Calculated properties

formula	space group	method	result
MoFeNiPt	I-4m2	r2SCAN meta-GGA	nearest-neighbour Mo–Fe distance 2.60 angstrom; nearest-neighbour Ni–Pt distance 2.60 angstrom
Cs2NaV3F12	R-3	HSE06 hybrid DFT	calculated direct band gap 3.31 eV